compound; system; functional; remark; log10 of the uptake rate on W(110) over that on Si3N4 (150 °C); log10 of the uptake rate on W(110) over that on Si3N4 (250 °C); log10 of the uptake rate on W(110) over that on Si3N4 (350 °C)
W(110) (bare) against a-Si₃N₄ terminated by NH₂ at 4.3 per nm² and NH at 4.3 per nm²; "initial uptake of trichloro(cyclopentadienyl)hafnium after the inhibitor aniline (100 Pa; a layer with a one-molecule gap in each cell wherever it stays), under 10 Pa of precursor"; transition-state theory on rev-vdW-DF2//r2SCAN+rVV10 (no better than guessing on published processes); "this method missed its lab check on sticking probabilities; first steps on ideal surfaces, not a film's selectivity; one patch of a glass that a learned potential made; the slab has a lower form; this approach missed its lab check on selectivity; uptake on W(110) may be too high"; 2.1; 3.0; 3.7